{"formula": "two-step (AB) thermal ALD of Ru on single-crystal Ru(0001), A = RuOF4, B = Si2H6", "case": "doses: 10 Pa for 2 s then 100 Pa for 10 s, with 5 s purges", "xc": "a mean-field microkinetic model on optB88-vdW//rev-vdW-DF2 (worse than guessing on published processes)", "remark": "this model missed its lab check; some by-products' volatility is assumed; no growth of Ru, with solid SiO2 favoured; that may be false, as this functional puts deposition too far uphill", "net Ru GPC at 100 °C [atoms/nm²]": 0.00}